RPBE on r²SCAN+rVV10 geometries predicts that a wurtzite AlN(0001) capacitor with short-circuited Al(111) electrodes (8 cation planes thick, fcc Al strained to fit the film, abrupt single-domain model, polarized from bottom to top, with one N vacancy in the layer of cation plane 5 from the bottom, one per 58 Å², neutral cell) (remark: not checked against measurements; an electrode reconstructed) has a vacancy formation energy (relative to N2 at 0 K, uncorrected) of 4.78 eV.
r2SCAN gives Mn diffusion via vacancies in ScAl (Pm-3m, no. 221) (substitutional on the Al site, paired with V_Al) a Bader charge of Mn (in the lowest state) of -0.89 e, a magnetic moment of Mn (in the lowest state) of 3.86 μB, a relaxation volume (in the lowest state) of -0.9 Å³, a shortest Mn-Sc distance (in the lowest state) of 2.90 Å and a shortest Mn-Al distance (in the lowest state) of 3.30 Å.
r2SCAN gives an In atom (bonded to 6 O; 2.66 Å from the defect) at interstitial H (charge -1; as a hydroxyl; nearest metals Zn at 2.3 Å, Ga at 2.6 Å, In at 2.7 Å, In at 2.7 Å and In at 2.8 Å) in amorphous mixed oxide of indium, gallium and zinc in the atomic proportions 1:2:1 (remark: such values missed their lab check, which had only other elements; a learned potential made the glass; metals trap two of the electrons, and in HSE06 such forms are almost never as stable as charge +1; includes a lasting rearrangement of the glass) a quadrupole coupling C_Q of ¹¹⁵In of -267 MHz and a field-gradient asymmetry η of 0.67.
optB86b-vdW on r²SCAN geometries predicts that a Mo dopant on an Al site (MoAl) in Ru2Al3 (I4/mmm, no. 139) (lowest of the nonequivalent sites, elemental-reference or zero-vacancy-energy bounds for the rich limits, equilibrium with other compounds disregarded) (remark: not checked against measurements) has a solution energy (Ru-rich, Mo from bulk Mo) of 0.09 eV and a solution energy (Al-rich, Mo from bulk Mo) of 1.21 eV.
r²SCAN with semicore states predicts that an O atom (bonded to 1 In and 2 Ga at 1.81 to 2.12 Å) in amorphous mixed oxide of indium, gallium and zinc in the atomic proportions 1:4:1 (defect-free, melt-quenched sample 8) (remark: such values missed their lab check; a learned potential made the glass) has a quadrupole coupling C_Q of ¹⁷O of 5.25 MHz.
LAK on r²SCAN geometries gives an O atom (of a hydroxyl; neighbours Zn at 1.93 Å (which has 4 O), Zn at 1.97 Å (3 O); H at 0.971 Å; 0.97 Å from the defect) at interstitial H (charge -1; as a hydroxyl; nearest metals Zn at 2.4 Å, Zn at 2.5 Å, Zn at 2.6 Å, Zn at 2.6 Å and Ga at 3.2 Å) in amorphous ternary oxide containing gallium and zinc in a mole ratio of 1 to 2 (remark: such values missed their lab check; a learned potential made the glass; metals trap two of the electrons, and in HSE06 such forms are almost never as stable as charge +1; includes a lasting rearrangement of the glass) a quadrupole coupling C_Q of ¹⁷O of -6.85 MHz and a field-gradient asymmetry η of 0.33.
RPBE gives Si dangling bond back-bonded to two N and one O near the Si4O5N2/Si(001) interface (1.9 Å into the amorphous Si4O5N2 from interface 1, total charge 0, reaction: Si• + H2S → Si-SH + H) (remark: one path at one site in one model; not checked against measurements) an energy of the initial state relative to the neutral dangling bond alone and H2S in the gas of 0.44 eV and an energy of the final state relative to the neutral dangling bond alone and H2S in the gas of 1.18 eV.
LC-ωPBE-D3(BJ)/SMD//B3LYP-D4 gives the aqueous cleavage of the Ge-O bond of Ge(GeH3)2(OH)-OGeH3 (a cluster model of germanium's native oxide) by acid hydrolysis with H3O⁺ (with 3 extra explicit water molecules and 1 M etchant, via an associative route) (remark: this method missed its lab check; the change with temperature is unreliable) a log10 of the Eyring rate per bond in s⁻¹ (80 °C, 1 mol/L of etchant) of 5.8 and a log10 of the Eyring rate per bond in s⁻¹ (160 °C, 1 mol/L of etchant) of 5.3.
transition-state theory with Eckart tunneling on PBE0-D3(BJ)//ωB97X-D3(BJ) predicts that InCp + HCl → InCl + CpH (gas phase) (remark: the same calculation in ωB97M-V missed its lab check on rates) has a log10 of the rate constant in cm³ molecule⁻¹ s⁻¹ (100 °C, high-pressure limit) of -15.9, a log10 of the rate constant in cm³ molecule⁻¹ s⁻¹ (200 °C, high-pressure limit) of -15.2, a log10 of the rate constant in cm³ molecule⁻¹ s⁻¹ (300 °C, high-pressure limit) of -14.8 and a log10 of the rate constant in cm³ molecule⁻¹ s⁻¹ (400 °C, high-pressure limit) of -14.4.
HSE06 gives P on Si's site next to a vacancy of Si in ZrSiO4 (I41/amd) (charge 0, spin 1/2, about Cs symmetry, nucleus: Zr with 8 O at 2.11 to 2.26 Å, 2.15 Å from the atom with the most spin) (remark: the isotropic part is numerically unsure by about 3 MHz; the isotropic part lacks core polarization) an isotropic ⁹¹Zr hyperfine coupling a of 4.99 MHz.
LAK on r²SCAN geometries gives a Zn atom (bonded to 4 O; 3.51 Å from the defect) at an O vacancy (charge +2; the missing O was bonded to 4 Zn; nearest metals Zn at 2.2 Å, Zn at 2.4 Å, Zn at 2.5 Å, Zn at 2.8 Å and Zn at 3.5 Å) in amorphous ternary oxide containing indium and zinc in a mole ratio of 1 to 3 (remark: such values missed their lab check; a learned potential made the glass) a quadrupole coupling C_Q of ⁶⁷Zn of -15.5 MHz.
r²SCAN ΔSCF on r²SCAN+rVV10 geometries gives a C atom (in a molecule with no bond to the surface; bonded to N and 3 C; one of 2 alike) of intact adsorbed SiH2(NHtBu)2 on (0001)-oriented β-Si3N4 with surface concentrations of 6.0 × 10¹⁴ NH2/cm² and 6.0 × 10¹⁴ NH/cm² (at a coverage of 0.67/nm²) (remark: not checked against measurements) a core-level C 1s binding-energy shift (relative to C bonded to N and 3 C in gaseous SiH2(NHtBu)2) of -1.08 eV, an initial-state part of the C 1s shift (relative to C bonded to N and 3 C in gaseous SiH2(NHtBu)2) of -0.33 eV and a final-state (screening) part of the C 1s shift (relative to C bonded to N and 3 C in gaseous SiH2(NHtBu)2) of -0.75 eV.
harmonic transition-state theory on rev-vdW-DF2 gives Al(Me-amd)Cl2 dissociation on Al-terminated NiAl(100) (Al(Me-amd)Cl2* → AlCl2* + Me-amd*) (Me-amd: N,N'-dimethylacetamidinate) (remark: this method missed its lab check on barriers; a lower minimum than the products' lies just after the saddle) a log10 of the backward rate constant in s⁻¹ (300 °C, per site at unit coverages) of 9.7.
r2SCAN gives Be diffusion via vacancies in tungsten carbide (P-6m2, no. 187) (at a W lattice site with a paired W vacancy, rich limits bounded by the pure elements or by spontaneously forming vacancies, no competing compounds included) (remark: this method missed its lab check; may not be converged with the cell's size; diffusion in real samples may be far faster) an activation energy of diffusion with equilibrium vacancies (W-rich) of 8.79 eV and an activation energy of diffusion with equilibrium vacancies (C-rich) of 8.32 eV.
r2SCAN gives an O atom (bonded to 3 In and 1 Ga; 3.99 Å from the defect) at an O vacancy (charge 0; the missing O was bonded to 4 In; nearest metals In at 1.8 Å, In at 1.9 Å, In at 2.4 Å, In at 2.5 Å and Ga at 3.5 Å) in amorphous ternary oxide containing indium and gallium in a mole ratio of 2 to 1 (remark: not checked against measurements; a learned potential made the glass; with the core hole its sign may differ) an initial-state O 1s binding-energy shift (relative to its element's mean in the defect-free film) of -0.02 eV and an initial-state O 1s binding-energy shift (relative to the same atom without the defect) of -0.01 eV.
r2SCAN predicts that a C–N defect pair (CN–NO) in disilicon dinitride oxide (Cmc21, no. 36) (defect charge of +2) has a Bader charge of N (one atom 0.7 Å from the defect's centre) of -1.66 e, a Bader charge of Si (one atom 1.7 Å from the defect's centre) of 2.95 e, a Bader charge of Si (mean over 2 atoms 2.4 Å from the defect's centre) of 3.06 e, a Bader charge of N (one atom 2.7 Å from the defect's centre) of -2.31 e, a Bader charge of N (one atom 2.8 Å from the defect's centre) of -2.30 e and a Bader charge of O (one atom 2.8 Å from the defect's centre) of -1.62 e.
LDA predicts that perovskite-type NaTaO3 ((110) film at +2% biaxial strain, space group Pna21, pseudocubic axes a ≤ b) (remark: the same calculation in PBEsol on the r2SCAN+rVV10 structure missed its lab check) has an optical permittivity along a of 5.32, an optical permittivity along b of 5.32 and an optical permittivity along c of 5.33.
DD-r²SCAN gives Ga on Si's site next to a vacancy of Si in 4H-SiC (P63mc) (on the hexagonal site of Si and the quasi-cubic site of Si, net spin 3 μB at charge -2 and 2 μB at charge -3) (remark: the spin is unsure; the pair isn't bound at some charges; such barriers missed their lab check, and real ones can be far lower) a Marcus capture barrier (electron capture at charge -2) of 0.08 eV.
harmonic transition-state theory on rev-vdW-DF2 gives the splitting of surface-bound RuF5 into adsorbed RuF4 and one fluorine adatom on the aluminum-terminated (100) face of RuAl precovered with 14.9 hydrogen atoms per square nanometer (surface cell area 1.07 nm²) (remark: this method missed its lab check on clean surfaces' barriers; the layer rearranges into a higher form than its reference, and a lower one may exist; may be too fast, as any rise to the separated fragments isn't counted) a log10 of the forward rate constant in s⁻¹ (200 °C) of 6.5, a log10 of the forward rate constant in s⁻¹ (300 °C) of 7.8 and a log10 of the forward rate constant in s⁻¹ (400 °C) of 8.7.
r²SCAN+rVV10//rev-vdW-DF2 gives the reaction NiCp(NO)* → Ni(Cp)* + NO* on Ni-terminated δ-Ni2Si(100) (axes b < a < c) precovered with 22.9 Ni per nm² (1.05 nm² cell) (remark: the same calculation in rev-vdW-DF2 missed its lab check on clean surfaces' barriers; may include the slab's own magnetism; the barrier may be too high, as the path starts above the reactants' lowest state; the program warned about an electronic state; only an estimate, as no saddle converged) an activation barrier from the adsorbed reactant of 0.64 eV.
PBEsol ΔSCF on r²SCAN+rVV10 geometries gives a surface Co atom (bonded to 9 Co, and to C and W of the adsorbate; level with the adsorbate-free surface's top heavy atom) beside the adsorbed product of the step W(CO)5* → W(CO)4* + CO* (earlier: W(CO)6 dissociates at its bond to CO) on bare Co(0001) (coverage 1.19 per nm²) (remark: its lab check passed, but had no case like this; its calibration, in a metal, may not carry over; the product may have lower forms; about the mean of a spin-split line) a core-level Co 2p3/2 binding energy (from the Fermi level, calibrated to one measured line) of 778.37 eV.
rev-vdW-DF2 gives gaseous Al2(C9H14N2)2(Me)2 (C9H14N2 has SMILES CC(C)(C)[N-]Cc1ccc[n-]1) (from the crystal, s.g. P21/c, 4 f.u./primitive cell) a dipole moment of 1.21 D, a mean Al-N bond length of 1.944 Å and a mean Al-C bond length of 1.961 Å.
HSE06+D3(BJ) predicts that interstitial H near the interface of amorphous Al2O3 on monolayer MoS2 (5.7 Å into the amorphous Al2O3 from interface 2, bonded to 1 O at charge +1, bonded to 2 Al at charge -1) (remark: one site in one model; a metastable level; this method missed its lab check; includes rebonding) has a mass-weighted displacement ΔQ between the charge states (0/-1) of 5.0 amu^½ Å.
HSE06 gives Au on Si's site in α-quartz SiO2 (P3221) (in its lowest form at each charge) (remark: depends on the cell's size; not checked against measurements) a relaxation volume (charge 0) of 28.5 Å³.